{"compound": "Cs2NaScH6", "space_group": "Fm-3m", "system": "(110) surface, 6.3 Å film", "method": "N12-SX", "IP [eV]": 5.15}
{"compound": "ordered Mg0.5Cd0.5Se0.5Te0.5", "space_group": "R3m", "system": "(11-20) face, film 4.4 angstroms in thickness", "method": "r2SCAN+D3(BJ)-ATM", "IP [eV]": 6.12}
{"compound": "ZrSSe", "space_group": "Pmn21", "system": "sheet, 2 layers", "method": "DFT (LDA)", "IP [eV]": 6.06}
{"compound": "ordered CdS0.75Te0.25", "space_group": "R3m", "system": "(11-20) face, film 6.3 angstroms in thickness", "method": "DFT-PBEsol", "IP [eV]": 5.64}
{"compound": "In2Ga2BAs5", "space_group": "I-4m2", "system": "(1 0 0) face, film 4.0 angstroms in thickness", "method": "TASK", "IP [eV]": 4.85}
{"compound": "YZnPS", "space_group": "R-3m", "system": "sheet, 1 layer", "method": "HISS", "IP [eV]": 7.12}
{"compound": "orthorhombic copper metagermanate", "space_group": "Pmma", "system": "nanosheet, 2-layer-thick film", "method": "rMS-RPBEl", "remark": "not the ground state", "IP [eV]": 6.31}
{"compound": "MgCu2Se2", "space_group": "R-3m", "system": "(10-11) surface, 10.0 Å film", "method": "MS2", "IP [eV]": 4.91}
{"compound": "SrPdF6", "space_group": "R-3m", "system": "(11-20) face, film 10.9 angstroms in thickness", "method": "DFT-r2SCAN", "IP [eV]": 8.87}
{"compound": "aluminium monoxycarbide", "space_group": "I-42d", "system": "(1 1 0) face, film 7.8 angstroms in thickness", "method": "HSEsol", "IP [eV]": 5.44}
{"compound": "Mo2SeTe3", "space_group": "Cm", "system": "sheet, 1 layer", "method": "v2-sregTM", "remark": "doubtful", "IP [eV]": 5.27}
{"compound": "plumbic oxide", "space_group": "C2/m", "system": "(0 0 1) face, film 8.4 angstroms in thickness", "method": "TM", "IP [eV]": 7.45}
{"compound": "Cs3AuGe4", "space_group": "Pmmn", "system": "(1 0 0) face, film 10.7 angstroms in thickness", "method": "DFT (LDA)", "IP [eV]": 2.73}
{"compound": "Na3Ba3As2Bi", "system": "film, in (10-10) orientation,, thickness: approx. 7 Å, indexing: ordered cell, substitution: Sr for outermost Ba", "method": "DFT-PBEsol", "IP [eV]": 2.65}
{"compound": "diyttrium tritelluride", "space_group": "Fddd", "system": "(0 0 1) face, film 6.4 angstroms in thickness", "method": "DFT (LDA)", "IP [eV]": 5.01}
{"compound": "wolframite-type scandium orthoniobate", "space_group": "P2/c", "system": "(0 1 0) face, film 17.0 angstroms in thickness", "method": "DFT-PBEsol", "IP [eV]": 7.06}